r2SCAN ΔSCF on r2SCAN+rVV10 geometries run on bare β-Ga2O3(010), surface Ga atom (bonded to 3 O, and to O of the adsorbate; 0.4 Å below the adsorbate-free surface's top heavy atom) beside intact adsorbed acetic acid, coverage 0.73 per nm² (remark: its lab check passed, but had no case like this; the surface is metastable, as it has a lower form; its calibration, in a metal, may not carry over; at best metastable, as a reacted form is lower; a bond of the surface opens) finished: BE(Ga 2p3/2) relative to E_vac of the surface prior to adsorption (single-line experimental calibration) = 1123.34 eV
HSE06 ΔSCF on r2SCAN+rVV10 geometries run on amorphous InGaZnO4 surface at a coverage of 6.9 OH per nm², surface Ga atom (bonded to 3 O, and to N of the adsorbate; 1.0 Å below the adsorbate-free surface's top heavy atom) beside the adsorbed product of the step O-H* + O-Zr(NMe2)3* → (O)2Zr(NMe2)2* + HNMe2 (earlier: Zr(NMe2)4 binds at O-H and loses NMe2 as HNMe2), surface coverage 0.86 nm⁻² (remark: its lab check passed, but had no case like this; one small patch, and a learned potential made the glass; the surface is metastable, as it has a lower form; its calibration, in a metal, may not carry over; the product may have lower forms) finished: BE(Ga 2p3/2) relative to E_vac of the surface prior to adsorption (single-line experimental calibration) = 1122.22 eV